First-principles data

Hf single atom + V_Se(top) in free-standing InSe monolayer
functional: rev-vdW-DF2 on r²SCAN+rVV10 geometries
remark: the same calculation in r2SCAN+rVV10 missed its lab check; may not be converged; the atom pulls one of the sheet's from its place; the highest hop lies on one face, not in the crossing
E$_{TS}$ − E$_{free}$ atom for penetration through the sheet: -4.04 eV
energy at the through-sheet saddle point with respect to an adatom on the defect-free sheet: 0.71 eV

thermal ALD of molybdenum on Mo(110) with MoF$_{6}$ as the precursor, followed by CH$_{3}$CH$_{2}$I and then H$_{2}$, doses: 10 Pa for 2 s then 100 Pa for 10 s then 100 Pa for 10 s, with 5 s purges
functional: a mean-field microkinetic model on r²SCAN+rVV10//rev-vdW-DF2 (worse than guessing on published processes)
remark: this model missed its lab check; no growth of Mo; that may be false, as this functional puts deposition too far uphill
net Mo loading per cycle at T = 100 °C: 0.00 atoms/nm²
net Mo loading per cycle at T = 200 °C: 0.00 atoms/nm²

one H2 molecule on free-standing pristine hexagonal bilayer SiO2
functional: RPBE-D3(0) on r²SCAN+rVV10 geometries
remark: r2SCAN+rVV10 missed its lab check on the few such cases measured
physisorption energy E$_{phys}$ (negative if exothermic): -0.079 eV
energy at the in-pore minimum relative to the free gas: -0.104 eV

gaseous SnMeI3⁻, doublet, anion of: triiodo(methyl)tin
functional: ωB97X-D3(BJ)
d(Sn–C): 2.153 Å
distance from central Sn to ligand I: 2.822 Å
angle subtended at Sn by C and I: 96 deg
smallest angle subtended at tin by two bonded iodine atoms: 118 deg
widest I–Sn–I angle: 120 deg

gas-phase reaction TaF(OH)4 → TaF(OH)3 + OH
functional: ωB97M(2)//PBE0-D3(BJ)
remark: not checked against measurements
bond strength as the dissociation enthalpy at T = 298 K: 487.4 kJ mol⁻¹

gas-phase ion-pair formation e⁻ + BH2(SiMe3) → BH2⁻ + SiMe3⁺ + e⁻
functional: PBE0-D3(BJ)//ωB97X-D3(BJ)
remark: not checked against measurements; a ground state's spin is unsure
thermochemical onset at 0 K: 9.42 eV

Si substituting for Al at the Σ5 (210)[001] symmetric tilt grain boundary in CsCl-type RuAl, substituting on the most compressed Al site, one solute atom per 1.19 nm²
functional: r²SCAN
remark: not checked against measurements
solute binding energy relative to a substitutional site in bulk RuAl, negative if bound: -0.39 eV

thermal ALD Rh on Rh(111), pulse sequence [RhCl(CO)$_{2}$]2 → CH$_{3}$CH(CH$_{3}$)OH, doses: 10 Pa for 2 s then 100 Pa for 10 s, with 5 s purges
functional: a mean-field microkinetic model on r²SCAN+rVV10//rev-vdW-DF2 (worse than guessing on published processes)
remark: this model missed its lab check; the model has no sink for the precursor's carbon, so any that stays limits growth; the slab's lower magnetic state isn't used; no growth of Rh; that may be false, as this functional puts deposition too far uphill
net Rh loading per cycle at T = 200 °C: 0.00 atoms/nm²